Calculated properties

According to GGA-PBEsol, LaAuAl [Pnma] (r2SCAN structure, axes b < c < a) has an areal ballistic conductance for transport normal to the (001) plane of 0.372 ×10¹⁵ S/m², an areal ballistic conductance for transport normal to the (100) plane of 0.421 ×10¹⁵ S/m², an areal ballistic conductance for transport normal to the (010) plane of 0.439 ×10¹⁵ S/m², an areal ballistic conductance for transport normal to the (110) plane of 0.435 ×10¹⁵ S/m², an areal ballistic conductance for transport normal to the (101) plane of 0.415 ×10¹⁵ S/m² and an areal ballistic conductance for transport normal to the (011) plane of 0.420 ×10¹⁵ S/m². At the r2SCAN+rVV10 level, Co2 adsorbed on CH3-terminated α-cristobalite SiO2(101) (4.9 Si-CH3/nm²) (lowest-energy isomer identified, without surface reaction) (remark: this method missed its lab check; rests on an intact structure that is metastable against reacting with the surface; the reference is hcp Co, though this method puts fcc lower) shows an E_form per atom (vs. bulk metal) of 3.42 eV. At the PBE0-D3(BJ) level, the gas-phase reaction SnH3(iBu) → SnH2 + isobutane shows a magnitude of the imaginary frequency at the transition state of 1099 cm⁻¹, a breaking Sn-H bond length in the transition state of 1.701 Å, a breaking Sn-C bond length in the transition state of 2.498 Å and a TS C-H bond distance (bond being made) of 1.829 Å. According to r2SCAN+rVV10, the reaction SiH2Cl* → SiH2* + Cl* (decomposition of an adsorbed fragment; the group's Cl moves to a surface Si atom that is three or more bonds from its site, and its Si atom bonds to a surface Si atom that is two bonds from its site) at the two atoms of one dimer (Si-SiH2Cl and Si-Cl) on otherwise clean Si(001)-2×1 at ε∥ = −1.5% (2.29 nm² surface cell) (remark: a state with two lone dangling bonds may have a lower, spin-polarized form) has an interatomic distance of the newly created Cl-Si bond in the reaction product of 2.08 Å and a new Si-Si bond length in the product of 2.40 Å. According to ωB97M-V/C-PCM//B3LYP-D4, Si–N bond scission in Si(NH2)3-NHCH3, a molecular model of SiCN, via acidic hydrolysis with H3O⁺ in water (with 3 extra explicit water molecules and 1 M etchant, via an associative route) (remark: this method missed its lab check) has a complexation free energy at 25 °C (reactant complex minus separated reactants) of -35.1 kJ mol⁻¹, a ΔG_TS1 relative to the sum of the isolated reactants (Si–O bond making, T = 25 °C) of -13.3 kJ mol⁻¹, a Gibbs free energy of the first intermediate (adduct) relative to the separated reactants at 25 °C of -22.2 kJ mol⁻¹, a ΔG(TS2, 3 H transfers) vs. separated reactants at 25 °C of -9.1 kJ mol⁻¹, a free energy of intermediate 2 (an adduct) with respect to the isolated reactants at 25 °C of -99.6 kJ mol⁻¹ and a Gibbs free energy of TS3 (Si-N bond cleavage) relative to the separated reactants at 25 °C of -60.9 kJ mol⁻¹. At the ωB97M-V//r2SCAN+rVV10 level, the reaction C5H9O2* + H* → tBuCOOH at a full inhibitor layer of pivalic acid (bound by tBuCOOH + OH* → C5H9O2* + H2O; 3.3 per nm²) on amorphous HfO2 with 6.7 OH per nm² (1.19 nm² cell) (remark: r2SCAN+rVV10 missed its lab check on layers' densities and losses; one patch of a glass that a learned potential made) shows a reaction energy to the separated products of 2.68 eV. According to scalar-relativistic MP2, a single gas-phase pair of neutral Nb and Cd atoms (lowest-energy state found, separate α and β spatial orbitals) (remark: unlike r2SCAN's) has a net number of unpaired electrons at 0.9 Å of 5, a net number of unpaired electrons at 1 Å of 5, a net number of unpaired electrons at 1.1 Å of 5 and a net number of unpaired electrons at 1.2 Å of 5. According to scalar-relativistic r2SCAN, a single gas-phase pair of neutral Si and Cs atoms (lowest-energy state found, separate α and β spatial orbitals) has a ⟨S²⟩ at 1.2 Å of 0.77, a ⟨S²⟩ at 1.3 Å of 0.77, a ⟨S²⟩ at 1.4 Å of 0.77, a ⟨S²⟩ at 1.5 Å of 0.77, a ⟨S²⟩ at 1.6 Å of 0.77 and a ⟨S²⟩ at 1.8 Å of 0.77. According to r²SCAN, hydrogen interstitial (H_i) in amorphous In-Zn oxide with In:Zn = 5:1 (charge -1, H bonded to an O whose In neighbours lie at 2.18, 2.32, 2.32 Å, next O at 2.71 Å from the H) (remark: a learned potential made the glass; this method's wavenumbers just missed their lab check) has an ω(O-H), harmonic stretch of 3422 cm⁻¹, a R_O-H of 0.979 Å and a H Bader charge of 0.54 e. At the r2SCAN+rVV10 level, wurtzite-structure AlN with 16.7% of its cation sites occupied by Lu ((0001) film, εxx = εyy = -1%, single SQS cell (Al40Lu8N48), single ferroelectric domain) (remark: not checked against measurements) shows an elastic stiffness C11 of 347 GPa, an elastic stiffness C12 of 152 GPa, an elastic stiffness C13 of 125 GPa, an elastic stiffness C33 of 314 GPa and an elastic stiffness C44 of 98 GPa. According to DFT-LDA, wurtzite-type AlN with lithium substituted on 4.17% and phosphorus on 4.17% of the cation sites (zero pressure, one Al44Li2P2N48 SQS, single-domain state) (remark: not checked against measurements) has an elastic stiffness C11 of 375 GPa, an elastic stiffness C12 of 137 GPa, an elastic stiffness C13 of 108 GPa, an elastic stiffness C33 of 349 GPa and an elastic stiffness C44 of 111 GPa. According to GGA-PBEsol, N atoms dispersed at random in the lattice interstices of NiAl [No. 221] (N_defects/N_sites = 6.1/100) has a minimum N–N nearest-neighbor distance of 2.68 Å, a closest N···Al contact of 1.87 Å, a closest N···Ni contact of 1.85 Å, a minimum Al–Al nearest-neighbor distance of 2.70 Å, a closest Al···Ni contact of 2.26 Å and a minimum Ni–Ni nearest-neighbor distance of 2.34 Å. According to r2SCAN+rVV10, the etch step *TiF + *O + HF(g) + H2O(g) → *TiF-F + *O-H + H2O(g) (HF splitting its H-F bond over TiF and O, with H2O as the proton's relay) on fluorinated anatase TiO2(001), with 4.7 terminal F per nm² (1.28 nm² surface cell) (remark: not checked against measurements; a barrierless path may exist; a higher saddle may lie on the way; the saddle covers only a later part of the step; the saddle covers only part of the step) has a reverse barrier height referenced to the adsorbed products of 0.38 eV. According to HISS, oxygen interstitial (O_i) in amorphous Ga-Zn oxide with Ga:Zn = 2:1 (site with a peroxide configuration at q = 0, one O bonded to two Ga (2.04, 2.21 Å), the other to Zn (1.94 Å) and Ga (2.03 Å), EF at the CBM, referenced to ½O2) (remark: a learned potential made the glass; not checked against measurements, and a related check on crystals missed; one site in one model) has a formation energy in charge state 0 of 1.32 eV and a formation energy in charge state -2 of -3.00 eV. According to scalar-relativistic PBE0, a single gas-phase pair of neutral He and Rb atoms (zero of energy at infinitely separated atoms, lowest electronic state obtained) (remark: not checked against measurements) has an interatomic potential energy U(r) at r = 0.7 Å of 76.79 eV, an interatomic potential energy U(r) at r = 0.8 Å of 51.17 eV, an interatomic potential energy U(r) at r = 0.9 Å of 35.66 eV, an interatomic potential energy U(r) at r = 1 Å of 25.49 eV, an interatomic potential energy U(r) at r = 1.1 Å of 18.40 eV and an interatomic potential energy U(r) at r = 1.2 Å of 13.28 eV. At the PBEsol on rescaled r2SCAN geometries level, I_i in W [No. 229] (p(I2) = 1 bar, compound formation neglected) (remark: not checked against measurements; the small cell strains the interstitial, raising its energy) shows a common logarithm of the equilibrium I-to-host atom ratio in solid solution at 100 °C of -190.6, a common logarithm of the equilibrium I-to-host atom ratio in solid solution at 400 °C of -107.6 and a common logarithm of the equilibrium I-to-host atom ratio in solid solution at 800 °C of -69.1. At the PBEsol ΔSCF on r2SCAN+rVV10 geometries level, a C atom (bonded to 2 H, N and C) of intact adsorbed BuNH2 on uncovered (0001) face of ruthenium (areal coverage of 0.99 per square nanometer) (remark: not checked against measurements) shows a core-level C 1s binding-energy shift (relative to C bonded to 2 H, N and C in gaseous BuNH2, after adding the adsorbate-free surface's work function) of -0.32 eV. At the RPBE + a wind-force scattering model level, the jump of one matrix silicon atom into an adjacent vacant silicon site in Ti5Si3 [No. 193] (d = 3.02 Å, Δ(x, y, z) = (-0.22, 0, 0.5) in fractional coordinates) (remark: the same calculation in r2SCAN missed its lab check; may be far off, as the crystal has few carriers; not relaxed in its magnetic state; its sign is often wrong in transition metals) shows an electron-wind coefficient K = Z*_wind ρ for current along the jump (negative for a push along the electron flow) of -385 μΩ-cm. According to HSE06 ΔSCF on r2SCAN+rVV10 geometries, a C atom (in C7H6O; bonded to H, O and C, and to N of the surface) of reacted benzaldehyde (inserted into a surface Si-N bond) on amorphous Si3N4 surface with 4.3 NH2 and 4.3 NH groups per nm² (areal coverage of 0.86 per square nanometer) (remark: its lab check passed, but had no case like this; one small patch, and a learned potential made the glass; the surface is metastable, as it has a lower form; other products may be lower) has an EB(C 1s) (adsorbate-free surface E_vac = 0, calibrated to one experimental line) of 292.03 eV. At the DFT-LDA level, wurtzite-structure Al0.67Sc0.33N with 12.5% of its cation sites occupied by Lu (cell and ions relaxed to zero stress, single Al26Sc16Lu6N48 SQS cell) (remark: not checked against measurements) shows an a lattice parameter of 3.346 Å and a c-axis lattice constant of 4.851 Å. At the TASK on r2SCAN geometries level, heavily zinc-doped GaAs (F-43m, 1.4×10²¹ dopant atoms/cm³ on 6.25% of the gallium sites) (regularly spaced neutral dopants, constrained to the pristine r2SCAN cell, no SO coupling) (remark: not checked against measurements) shows an εv − εF for the undoped host with a jellium background at matched hole concentration of 0.362 eV. According to rev-vdW-DF2, AlH(EtCp) adsorbed on Al/Co-terminated CoAl(110) (remark: some starts fell apart, so it may be short-lived) has a nearest-neighbour Al_ads–Co_surf distance of 2.29 Å, a shortest Al-Al bond length at the adsorbate/surface interface of 2.52 Å, a nearest-neighbour C_ads–Co_surf distance of 2.07 Å, a nearest-neighbour C_ads–Al_surf distance of 2.51 Å, a nearest-neighbour H_ads–Co_surf distance of 1.55 Å and a d_max(C-C) within the adsorbate of 1.54 Å. At the scalar-relativistic CCSD(T) level, a single gas-phase pair of neutral Hf and Au atoms (zero of energy at infinitely separated atoms, lowest electronic state obtained) (remark: not checked against measurements; lacks spin-orbit coupling, which matters here) shows an interatomic potential energy U(r) at r = 2 Å of 0.089 eV and an interatomic potential energy U(r) at r = 2.2 Å of -2.128 eV. According to r2SCAN+rVV10, a free-standing (101) film of 8 cation layers cut from polar orthorhombic (Pca21) Hf0.5Zr0.5O2 (polar axis c, Hf and Zr in alternate planes, with 2 × (F⁻ added on the positive face and O replaced by F on the negative face) per 37 Å² cell) (remark: not checked against measurements; it may have no barrier to the lower form; only metastable) has a vertical distance from cation layer 7 to cation layer 8, counted from the surface with positive bound charge of 1.596 Å. According to RPBE//rev-vdW-DF2, the reaction SiCl2F* → SiCl2* + F* on Si-terminated tetragonal WSi2(112) has an ETS − EIS, with the adsorbed reactant as initial state of 1.01 eV. At the harmonic transition-state theory on optB88-vdW//rev-vdW-DF2 level, the dissociation of adsorbed MoCl3 into adsorbed MoCl2 and Cl on Mo(321) (remark: the same calculation in rev-vdW-DF2 missed its lab check on barriers; no saddle, as the path falls straight to the products; a reactant or product has no intact minimum; further bonds break past the saddle) shows a log10(k_rev/s⁻¹) at 300 °C, per site at unit coverages of 4.5. At the PBE0-D3(BJ)/SMD//B3LYP-D4 level, the aqueous cleavage of the Ge-O bond of Ge(OH)3-OSiH3 (a cluster model of SiGe's oxide) by acetic acid (with 3 extra explicit water molecules and 1 M etchant, via an associative route) (remark: this method missed its lab check) shows a Gibbs energy of activation at 25 °C taken as the largest increase from the reactants or any preceding minimum of 55.3 kJ mol⁻¹ and a log10 of the Eyring rate constant per bond (s⁻¹) at 25 °C and 1 M etchant of 3.1. At the PBEsol ΔSCF on r2SCAN+rVV10 geometries level, a Cl atom (bonded to Ta; Cl-Ta 2.44 Å) of intact adsorbed TaCl5 on pristine (0001) facet of α-phase Al2O3 (areal coverage of 0.73 per square nanometer) (remark: its lab check passed, but had no case like this) shows an EB(Cl 2p3/2) (adsorbate-free surface E_vac = 0, calibrated to one experimental line) of 202.94 eV. At the r2SCAN+rVV10 level, the reaction NMe2* → MeN=CH2* + H* (ligand's decomposition on a metal; following HNMe2 → NMe2* + H) on unpassivated Ir(111) surface (1.02 nm² surface cell) (remark: not checked against measurements) shows a net energy change on reaction, ΔE of -0.36 eV and a reaction energy for forming the product at the most favorable site found of -0.47 eV. According to r²SCAN, a Ga atom (bonded to 5 O; to 4 O without the defect; 3.21 Å from the defect) at an O vacancy (charge 0; the missing O was bonded to 1 In and 2 Ga; nearest metals Ga at 1.6 Å, Ga at 1.8 Å, In at 2.2 Å, Ga at 3.2 Å and Ga at 3.5 Å) in amorphous In-Ga oxide (In:Ga = 1:2) (remark: not checked against measurements; a learned potential made the glass; with the core hole its sign may differ) has an initial-state Ga 1s core-level shift (CLS) from the mean Ga binding energy in the defect-free film of 0.23 eV and an initial-state contribution to the Ga 1s binding energy shift, referenced to the same atom with no defect present of 0.08 eV. At the LAK on r2SCAN geometries level, a Zn atom (bonded to 5 O at 1.92 to 2.41 Å) in a-InGaZnO4 at a low density of 5.53 g/cm³ (pristine, quenched model 2) (remark: such values missed their lab check; a learned potential made the glass) shows a ⁶⁷Zn NMR quadrupolar coupling parameter C_Q of -18.1 MHz. According to r2SCAN-D4//ωB97X-D3(BJ), the gas-phase ion-pair formation e⁻ + AlBr3(NHMe2) → AlBr3⁻ + HNMe2⁺ + e⁻ (remark: not checked against measurements) has an Eth (thermochemical, 0 K) of 8.08 eV.